Computed values

Calculations on Ba3Au2O6 in Pmmm, no. 47 with r2SCAN yield a mean atomic volume of 18.2 A^3/atom.

Calculations on Ti2Ta2CuGe in F222, no. 22 with r2SCAN yield a formation energy per atom of -0.29 eV atom⁻¹.

Calculations on NaLi2Au in Fm-3m with r²SCAN, from the optical spectrum yield a Drude plasma frequency of 5.71 eV.

Calculations on ThRhSb in Pnma, no. 62 with r²SCAN+rVV10 yield a net magnetic moment μ of 0.00 μB/atom.

Calculations on NbO2(ClO2) in P1, no. 1 with r²SCAN+rVV10 yield a formation energy per atom of -1.53 eV atom⁻¹.

With DD-r²SCANH with spin-orbit coupling, we obtain for LiAs2PO7 in P21, no. 4 an offset of the lowest direct gap above the band gap computed with DD-r²SCANH of 0.17 eV.

Calculations on WMoO6 in P21, no. 4 with r²SCAN+rVV10 yield a formation energy per atom of -2.21 eV atom⁻¹.

With r2SCAN, we obtain for Pd4H3 in Pm-3m, no. 221 a net magnetic moment μ of 0.00 μB/atom.